Pd2Pt6Ga [P42/mnm] / r²SCAN / unscreened plasma energy of free electrons 4.73 eV / least unscreened plasma energy over polarisations 4.60 eV / plasmonic quality −ε1/ε2 at 633 nm 0.81 / sunlight absorbed by an opaque piece 25 % / daylight through a 10 nm film 21 % / width of hyperbolic range 0.00 eV
Sc$_{2}$Au$_{2}$Sn [P4/mbm, no. 127] / r²SCAN / unscreened plasma energy of free electrons 4.14 eV / least unscreened plasma energy over polarisations 2.73 eV / lowest plasmon 12.54 eV / sunlight absorbed by an opaque piece 38 % / daylight through a 10 nm film 18 % / width of hyperbolic range 0.07 eV
HoRu4B4 [I41/acd] / r²SCAN / unscreened plasma energy of free electrons 2.19 eV / least unscreened plasma energy over polarisations 1.82 eV / lowest plasmon 22.99 eV / sunlight absorbed by an opaque piece 44 % / daylight through a 10 nm film 17 % / width of hyperbolic range 0.00 eV
Ti5Ta2Mo5 [C2/m] / r²SCAN / unscreened plasma energy of free electrons 4.02 eV / least unscreened plasma energy over polarisations 3.02 eV / lowest plasmon 11.46 eV / plasmonic quality −ε1/ε2 at 633 nm 0.10 / sunlight absorbed by an opaque piece 36 % / daylight through a 10 nm film 18 %
MgNbRu$_{2}$ [P4/mmm, no. 123] / r²SCAN / unscreened plasma energy of free electrons 5.24 eV / least unscreened plasma energy over polarisations 4.30 eV / lowest plasmon 13.90 eV / sunlight absorbed by an opaque piece 44 % / daylight through a 10 nm film 15 % / width of hyperbolic range 0.00 eV
Ca$_{3}$Au$_{2}$In$_{4}$ [C2/m, no. 12] / r²SCAN / unscreened plasma energy of free electrons 3.77 eV / least unscreened plasma energy over polarisations 2.95 eV / lowest plasmon 11.16 eV / plasmonic quality −ε1/ε2 at 633 nm 0.29 / sunlight absorbed by an opaque piece 40 % / daylight through a 10 nm film 24 %
AcNiZn$_{2}$ [Cmcm, no. 63] / r²SCAN / unscreened plasma energy of free electrons 4.13 eV / least unscreened plasma energy over polarisations 3.05 eV / lowest plasmon 11.30 eV / plasmonic quality −ε1/ε2 at 633 nm 0.23 / sunlight absorbed by an opaque piece 37 % / daylight through a 10 nm film 23 %
Sc$_{2}$Mg$_{2}$Au$_{3}$ [R-3m, no. 166] / r²SCAN / unscreened plasma energy of free electrons 3.39 eV / least unscreened plasma energy over polarisations 3.30 eV / lowest plasmon 10.87 eV / plasmonic quality −ε1/ε2 at 633 nm 0.55 / sunlight absorbed by an opaque piece 37 % / daylight through a 10 nm film 31 %
BaCaZn2In2 [P-3m1] / r²SCAN / unscreened plasma energy of free electrons 3.55 eV / least unscreened plasma energy over polarisations 3.23 eV / lowest plasmon 10.53 eV / plasmonic quality −ε1/ε2 at 633 nm 0.14 / sunlight absorbed by an opaque piece 45 % / daylight through a 10 nm film 27 %
Y$_{3}$Ni$_{2}$Si$_{3}$ [Cmcm, no. 63] / r²SCAN / unscreened plasma energy of free electrons 2.59 eV / least unscreened plasma energy over polarisations 2.04 eV / lowest plasmon 15.63 eV / sunlight absorbed by an opaque piece 51 % / daylight through a 10 nm film 29 % / width of hyperbolic range 0.00 eV
Ta4W3Pd [Pmmm] / r²SCAN / unscreened plasma energy of free electrons 4.58 eV / least unscreened plasma energy over polarisations 4.35 eV / lowest plasmon 23.23 eV / plasmonic quality −ε1/ε2 at 633 nm 0.18 / sunlight absorbed by an opaque piece 36 % / daylight through a 10 nm film 17 %
Ba3CaGa3 [P63/mmc] / r²SCAN / unscreened plasma energy of free electrons 1.78 eV / least unscreened plasma energy over polarisations 1.62 eV / lowest plasmon 9.62 eV / sunlight absorbed by an opaque piece 50 % / daylight through a 10 nm film 24 % / width of hyperbolic range 0.00 eV